{"compound": "CrTi3O8", "space_group": "Pmmm", "method": "DFT (r2SCAN)", "remark": "the magnetic order is undecided", "magnetization M [μB per atom]": 0.17}
{"compound": "K2TiO2(O2)", "space_group": "C2/c", "method": "hybrid DFT (HSE06)", "magnetization M [μB per atom]": 0.00}